hafnon (HfSiO₄), substitutional Mn impurity at the Hf site (MnHf), charge -1, spin 2, about C2v symmetry, nucleus: O with 1 Si at 1.64 Å, 1 Mn at 1.97 Å and 1 Hf at 2.28 Å, 1.97 Å from the atom with the most spin, mean of 2 alike / HSE06 hybrid DFT / ¹⁷O principal hyperfine coupling constant (smallest in magnitude): 2.17 MHz / ¹⁷O principal hyperfine coupling constant (middle by magnitude): 3.63 MHz / largest-magnitude principal value of the ¹⁷O hyperfine tensor: 6.86 MHz / core-polarization contribution to the ¹⁷O isotropic hyperfine coupling constant: -0.67 MHz